{"formula": "amorphous SiO2 slab bearing 4.1 OH per square nanometer of surface", "case": "band of the Mo-Cl stretch of Cl bonded to Mo (one mode per cell) at the reacting site after the step O-H* + (O)2MoCl3* → (O)3MoCl2* + HCl (earlier: MoCl5 binds at O-H and loses Cl as HCl, then the grafted group loses Cl as HCl to another O-H), A_cell = 1.5 nm²", "xc": "DFT-PBEsol", "remark": "one small patch, and a learned potential made the glass; the product may have lower forms", "average length of the stretching bonds [Å]": 2.233}